DFT results

With optB88-vdW//rev-vdW-DF2, we obtain for the reaction Ru(CH2CHCH2)2(cod)* + O* → Ru(CH2CHCH2)(CH2CHCH)(cod)* + OH* on Ru(0001) precovered with 7.5 O per nm² (1.59 nm² cell, cod: 1,5-cyclooctadiene) (remark: the same calculation in rev-vdW-DF2 missed its lab check on clean surfaces' barriers; the clean surface's cell may differ in width) an energy of the transition state less that on the clean surface, both relative to the gas of 0.56 eV.
With r²SCAN+rVV10//rev-vdW-DF2, we obtain for the reaction Rh(acac)(cod)* + O* → Rh(cyclo[CH2CH2CHCHCH2CHCHCH])(acac)* + OH* on Rh(111) precovered with 5.1 O per nm² (1.57 nm² cell, acac: acetylacetonate, cod: 1,5-cyclooctadiene) (remark: the same calculation in rev-vdW-DF2 missed its lab check on clean surfaces' barriers; the slab's lower magnetic state isn't used; the clean surface's cell may differ in width; it binds differently on the clean surface) an energy of the transition state less that on the clean surface, both relative to the gas of 0.86 eV.